DFT results

* HF attack on a Si(NH2)3-NHSi(CH3)3 cluster representing SiCN with Si–N bond rupture in aqueous medium, associative attack at 1 molar etchant, with 3 more water molecules included explicitly: PBE0-D3(BJ)/SMD//B3LYP-D4 (remark: this method missed its lab check; the change with temperature is unreliable; probably overstates the barrier, as another protonated group would leave first; ωB97M-V's Si-N barriers are far below those from measured etch rates) log10(k_Eyring/s⁻¹) per bond at 80 °C with 1 mol/L etchant 5.7
* aqueous cleavage of the Si-Si bond of SiH2(OH)-SiH2PH2 (a cluster model of phosphorus-doped silicon) by F⁻, associative attack at 1 molar etchant, with 3 more water molecules included explicitly: r²SCAN-D4/SMD//B3LYP-D4 (remark: this method missed its lab check; the change with temperature is unreliable) log10(k_Eyring/s⁻¹) per bond at 80 °C with 1 mol/L etchant 3.9
* Ge-O bond breaking by acid hydrolysis (H3O⁺, aqueous) in the GeCl2(OH)-OGeH3 cluster model of GeO2, associative attack at 1 molar etchant, with 3 more water molecules included explicitly: ωB97M-V/C-PCM//B3LYP-D4 (remark: this method missed its lab check; the change with temperature is unreliable) log10(k_Eyring/s⁻¹) per bond at 80 °C with 1 mol/L etchant 1.6, log10(k_Eyring/s⁻¹) per bond at 160 °C with 1 mol/L etchant 1.7
* acidic hydrolysis of Si(NHSiH3)(OSiH3)(OH)-OSiH3 (a SiON cluster model) at the Si-O bond by H3O⁺ in aqueous solution, associative attack at 1 molar etchant, with 3 more water molecules included explicitly: PBE0-D3(BJ)/SMD//B3LYP-D4 (remark: this method missed its lab check; the change with temperature is unreliable) log10(k_Eyring/s⁻¹) per bond at 80 °C with 1 mol/L etchant 2.1, log10(k_Eyring/s⁻¹) per bond at 160 °C with 1 mol/L etchant 2.3
* aqueous reaction of water with the SiGe model cluster GeF3-SiH3 that breaks the Ge–Si bond, 3 additional explicit water molecules, pure water, associative mechanism: r²SCAN-D4/SMD//B3LYP-D4 (remark: this method missed its lab check; the change with temperature is unreliable; ωB97M-V's barriers for Ge and SiGe are far above those from measured etch rates) log10 of the pseudo-first-order Eyring rate constant per bond in s⁻¹ at 80 °C in pure water -11.8, log10 of the pseudo-first-order Eyring rate constant per bond in s⁻¹ at 160 °C in pure water -8.7
* Si–O bond cleavage by aqueous F⁻ in the low-k organosilicate cluster model Si(OSiH3)2(CH3)-OSiH3, associative attack at 1 molar etchant, with 3 more water molecules included explicitly: ωB97M-V/C-PCM//B3LYP-D4 (remark: this method missed its lab check; the change with temperature is unreliable) log10(k_Eyring/s⁻¹) per bond at 80 °C with 1 mol/L etchant -0.7
* aqueous reaction of water with the HfO2 model cluster Hf(OH)2F-OHf(OH)3 that breaks the Hf–O bond, hydrolysis in pure H₂O, 3 explicit waters in addition to the reactants: ωB97M-V/C-PCM//B3LYP-D4 (remark: this method missed its lab check; the change with temperature is unreliable; the metal has fewer neighbors than in many solids, so may react far more easily than its film; the metal may hold too few waters; ωB97M-V's barriers on metals are below measured ones; forms with a further bridge, which can be much lower, were left out) log10 of the pseudo-first-order Eyring rate constant per bond in s⁻¹ at 80 °C in pure water 2.4, log10 of the pseudo-first-order Eyring rate constant per bond in s⁻¹ at 160 °C in pure water 4.1
* the aqueous cleavage of the Si-O bond of SiF-O at a corner of the cage Si4O6, whose other corners bear H (a cluster model of SiO2) by HF, 3 further explicit waters, etchant at 1 mol/L, associative path: LC-ωPBE-D3(BJ)/SMD//B3LYP-D4 (remark: this method missed its lab check; the change with temperature is unreliable) log10(k_Eyring/s⁻¹) per bond at 80 °C with 1 mol/L etchant 5.7